Calculated properties

Within r²SCAN+rVV10, the reaction PhPO3H2 → C6H6O3P* + H* (by C-H scission; PhPO3H2 = phenylphosphonic acid) on bare molybdenum(110) (1.12 nm² of surface per supercell) (remark: not checked against measurements) is found to have a reaction energy to the adsorbed products, relative to the separated reactants of -4.39 eV.
the reaction CH3N(CH2)CH2* → CH3NCH2* + CH2* on Al/Sc-terminated Al3Sc(111) was studied in rev-vdW-DF2 (remark: not checked against measurements), where its reaction energy at infinite separation of the adsorbed species equals -0.87 eV.
Within optB88-vdW//r²SCAN+rVV10, the reaction C5H7O2* + H* → Hacac at a full inhibitor layer of acetylacetone (enol) (bound by Hacac + NH2* → C5H7O2* + NH3; 3.4 per nm²) on amorphous Si3N4 with 4.3 NH2 and 4.3 NH per nm² (1.16 nm² cell) (remark: r2SCAN+rVV10 missed its lab check on layers' densities and losses; its edge-sharing tetrahedra may be unusually reactive; one patch of a glass that a learned potential made; the product isn't quite the equation's; the slab has a lower form) is found to have an energy change of reaction, with the gaseous product released from the surface of 3.75 eV.
The reaction O-H* + Hf(NMe2)4 → O-Hf(NMe2)3* + HNMe2 (Hf(NMe2)4 = tetrakis(dimethylamido)hafnium) at a full inhibitor layer of 2,2,6,6-tetramethyl-3,5-heptanedione (enol) (bound by Hthd + OH* → C11H19O2* + H2O; 1.7 per nm²) on amorphous HfO₂ surface with an OH density of 6.7 nm⁻² (1.19 nm² of surface per supercell) was studied in optB88-vdW//r²SCAN+rVV10 (remark: not checked against measurements; a surface atom is drawn up, over an unknown barrier; one patch of a glass that a learned potential made), where its reaction energy to the adsorbed products, relative to the separated reactants equals 0.16 eV and its ΔE, separated reactants → separated products equals 0.11 eV.
Within RPBE//rev-vdW-DF2, the reaction Ni(CH2CHCH)(Cp)* → Ni(Cp)* + CH2CHCH* on Ni/Si-terminated NiSi(111) (remark: this method puts whole depositions too far uphill) is found to have a reaction energy at infinite separation of the adsorbed species of -0.97 eV.
Within RPBE//r²SCAN+rVV10, the reaction SiH4 → SiH3* + H* (dissociative adsorption) on clean (0001) surface of Ru (slab model with a 1.01 nm² lateral cell) (remark: not checked against measurements; other bonds change too) is found to have a reaction energy ΔE, separated reactants → product of -2.17 eV.
the reaction Ta((CH3)3CN)(N(CH3)2)3(NH2)* → Ta((CH3)3CN)(N(CH3)2)2(NH2)* + N(CH3)2* on N-terminated ε-TaN(10-11) was studied in optB88-vdW//rev-vdW-DF2 (remark: this method puts whole depositions too far uphill), where its reaction energy at infinite separation of the adsorbed species equals -1.53 eV.
Within rev-vdW-DF2//r²SCAN+rVV10, the reaction O-H* + Hf(NEtMe)4 → O-Hf(NEtMe)3* + HNEtMe (Hf(NEtMe)4 = tetrakis(ethylmethylamido)hafnium) on methylated amorphous SiO₂ with 2.8 Si-CH₃/nm² and 1.4 OH/nm² (model of SiOCH) (1.45 nm² of surface per supercell) (remark: not checked against measurements; one patch of a glass that a learned potential made; the slab may have a lower form) is found to have a reaction energy to the adsorbed products, relative to the separated reactants of -2.27 eV, a ΔE, separated reactants → separated products of -1.34 eV, an overall reaction energy, separated reactants to separated products (annealed surface) of -1.52 eV and a byproduct desorption energy, E_des of 0.93 eV.
CH₃CCHC(CH₃)O* dissociation to CH₃CCHCCH₃* + O* on the IrAl(110) surface exposing both Al and Ir was studied in rev-vdW-DF2 (remark: not checked against measurements), where its reaction energy at infinite separation of the adsorbed species equals -0.52 eV.
Within HSE06-D3(BJ)//r²SCAN+rVV10, the etch step HF(g) → F (on 1 Sn) + H (on 1 O) (HF splitting its H-F bond, starting over Sn and O) on SnO₂ (rutile, P4₂/mnm, clean (110) surface) (periodic surface cell, 1.29 nm² in area) (remark: not checked against measurements; sensitive to the slab's thickness) is found to have a ΔE_rxn (separated reactants → product) of -2.17 eV.
Within rev-vdW-DF2//r²SCAN+rVV10, the etch step *CuBr + *Br → CuBr2(g) (the Cu is an adatom, and takes Br from the terrace) on Cu(100) with 1.0 Br/nm² on the terrace (periodic surface cell, 1.01 nm² in area) (remark: not checked against measurements) is found to have a reaction energy to the adsorbed products, before desorption of 0.09 eV.
Within rev-vdW-DF2, the reaction C2H2* → 2 CH* on Rh(111) precovered with 15.9 Zn per nm² (1.01 nm² cell) (remark: not checked against measurements) is found to have a reaction energy at infinite separation of the adsorbed species of 2.02 eV.
Within optB88-vdW//rev-vdW-DF2, the elementary step AlFI₃* → AlFI₂* + I* on the Al-terminated (110) surface of γ-TiAl (remark: this method puts whole depositions too far uphill) is found to have a reaction energy at infinite separation of the adsorbed species of -0.55 eV.
Within r²SCAN+rVV10//rev-vdW-DF2, the dissociation of adsorbed HF into adsorbed F and adsorbed H on the Si-terminated (111) surface of C54 TiSi₂ (remark: not checked against measurements) is found to have a reaction energy at infinite separation of the adsorbed species of -1.26 eV.
The etch step *CoI + *I → CoI2(g) (the Co is an adatom, and takes I from the terrace) on Co(0001) with 1.2 I per nm² on its terrace (0.84 nm² cell) was studied in rev-vdW-DF2//r²SCAN+rVV10 (remark: not checked against measurements; the open-shell product is less sure), where its ΔEr for forming the separated products equals 4.03 eV, its reaction energy of the product desorption step equals 3.99 eV and its product desorption energy, starting from its lowest-energy adsorption mode found equals 4.15 eV.
Within rev-vdW-DF2, SiCl₂* dissociation to SiCl* + Cl* on the CoSi(100) surface exposing both Co and Si (remark: not checked against measurements) is found to have a reaction energy at infinite separation of the adsorbed species of -0.06 eV.
Within r²SCAN+rVV10, the reaction Ge2H6 → GeH3* + GeH3* on Ge(100)-(2×1):H with one H per dimer atom (1.28 nm² of surface per supercell) (remark: not checked against measurements) is found to have a reaction energy to the adsorbed products, relative to the separated reactants of -0.28 eV.
Within RPBE//rev-vdW-DF2, I2* -> 2 I* on Si-terminated NiSi₂(111) (remark: not checked against measurements) is found to have a reaction energy at infinite separation of the adsorbed species of -1.69 eV.
loss of one O atom from adsorbed MoO₂Br₂ to the surface, forming MoOBr₂* and O*, on Si-terminated Mo₃Si(110) was studied in r²SCAN+rVV10//rev-vdW-DF2 (remark: this method puts whole depositions too far uphill), where its reaction energy at infinite separation of the adsorbed species equals 0.15 eV.
Within r²SCAN+rVV10//rev-vdW-DF2, the reaction cyclo[CH2CH2CH2CHCHCH]* → chd* + H* on Si-terminated tetragonal WSi2(112) (chd: 1,3-cyclohexadiene) (remark: not checked against measurements) is found to have a reaction energy at infinite separation of the adsorbed species of -0.55 eV.
the reaction SiBrCl2* → SiBrCl* + Cl* on Si-terminated hexagonal MoSi2(10-11) was studied in r²SCAN+rVV10//rev-vdW-DF2 (remark: not checked against measurements), where its reaction energy at infinite separation of the adsorbed species equals -1.00 eV.
The etch step *NbOCl + *Cl → NbOCl2(g) (the Nb is an adatom, and takes Cl from the terrace) on Nb(110) with 3.3 Cl/nm² on the terrace (periodic surface cell, 1.23 nm² in area) was studied in r²SCAN+rVV10 (remark: not checked against measurements), where its reaction energy to the adsorbed products, before desorption equals 0.50 eV and its reaction energy to the adsorbed product in its most stable configuration found equals 0.37 eV.
Within r²SCAN+rVV10//rev-vdW-DF2, the reaction Ti(Cp)* → Ti(cyclo[CCHCHCHCH])* + H* on N/Ti-terminated TiN(100) (remark: this method puts whole depositions too far uphill) is found to have a reaction energy at infinite separation of the adsorbed species of 0.74 eV.
Within RPBE//r²SCAN+rVV10, the etch step *AlCl + *Cl → AlCl2(g) (the Al is an adatom, and takes Cl from the terrace) on Al(111) with 3.6 Cl per nm² on its terrace (1.10 nm² cell) (remark: not checked against measurements; another form of the site takes a further ligand with no barrier; other bonds change too; the open-shell product is less sure) is found to have a ΔEr for forming the separated products of 0.87 eV.